First-principles data

formula  symmetry  theory  result
orthorhombic BaFe(PO4)(OH)  P212121  r²SCAN+U  field gradient Vzz (H) 4.20 ×10²¹ V/m²; field gradient's asymmetry (H) 0.07; quadrupole coupling size (H) 0.290 MHz; highest NQR line (H) 0.223 MHz; field gradient Vzz (P) 1.01 ×10²¹ V/m²; field gradient's asymmetry (P) 0.29
monoclinic Na3Y2NpSe6  C2/m  r²SCAN+rVV10  formation energy -1.91 eV/atom